Computed values

manganese hafnium fluoride MnHfF$_6$ [Fm-3m]; r2SCAN+rVV10; largest atomic spin magnetic moment 4.449 μ_B
ordered Sb$_2$Se$_{0.5}$Te$_{2.5}$ [Cm], neutral tellurium monovacancy (site 1 of 5), simulation box of 30 atoms; HSE06+D3; calculated widest DOS gap near the Fermi level E$_F$ 0.339 eV; calculated E$_{LUMO}$ − E$_{HOMO}$ 0.339 eV
Mg2CdZnO4 [Pm]; DFT-PBEsol; calculated widest DOS gap near the Fermi level E$_F$ 1.131 eV; calculated E$_{LUMO}$ − E$_{HOMO}$ 1.131 eV
strontium zinc silicide SrZnSi [P6$_3$/mmc], gallium dopant on a silicon site, 1-in-8 replacement; r2SCAN+D3(BJ); electronic DOS in a window of about ±0.4 eV centered on the Fermi energy 0.260 states/eV per atom
InSbSnS [R3m]; WC; calculated E$_{LUMO}$ − E$_{HOMO}$ 0.000 eV
SrAuSbSe3 [P21/m], (010) surface, 6.0 Å film; DFT-HSE06; calculated electronic band gap 1.40 eV
ordered GeS$_{0.375}$Se$_{0.625}$ [P1]; PBE0; calculated widest DOS gap near the Fermi level E$_F$ 2.214 eV; calculated E$_{LUMO}$ − E$_{HOMO}$ 2.214 eV
XA-type Mn$_2$FeAl (110), 6.0 Å thick film; DFT-r2SCAN; net spin moment 2.45 μB per atom
RuAg$_2$O$_2$F$_4$ [C2/m]; r2SCAN+rVV10; harmonic average of the effective mass of holes over crystal directions 1.870 m_e
Cd3S2Te [P63mc], (10-10) surface, 3.7 Å film; PET-OMAD-S (machine-learned potential); γ$_{surf}$ 0.25 J m⁻²
magnesium cadmium mercury selenide Mg$_2$CdHgSe$_4$ [P3m1]; WC; calculated widest DOS gap near the Fermi level E$_F$ 0.640 eV; calculated E$_{LUMO}$ − E$_{HOMO}$ 0.640 eV
Y$_2$BiSbO$_8$ (010) [Cmmm], 7.2 Å thick film; DFT-r2SCAN; ionization potential (IP) 7.52 eV